The reaction Mo(C6H6)2 → C12H11Mo* + H* (by C-H scission) at a full inhibitor layer of acetylacetone (enol) (bound by Hacac → C5H7O2* + ½ H2; 2.7 per nm²) on W(110) (clean surface) (1.48 nm² cell) was studied in r2SCAN+rVV10, where its q_Bader of the reacting W atom at the transition state equals 0.35 e, its q_Bader of the reacting C atom at the transition state equals -0.31 e and its q_Bader of the reacting H atom at the transition state equals -0.14 e.